Task: estimate the rev-vdW-DF2 result for CH adsorbed on Ru(0001) (remark: this method missed its lab check).
Answer: ΔE_form (ref. CH4(g) and H2(g)) 0.43 eV

Task: estimate the HSE06 result for N on O's site in amorphous InGaZnO4 of low density (5.24 g/cm³) (at an O site originally bonded to Ga at 1.81 Å, Ga at 1.86 Å, Zn at 2.00 Å, Fermi level at the conduction band minimum, against ½N2 and ½O2) (remark: a learned potential made the glass; not checked against measurements, and a related check on crystals missed; one site in one model).
Answer: defect formation energy E^f[X^q] for q = -1 4.40 eV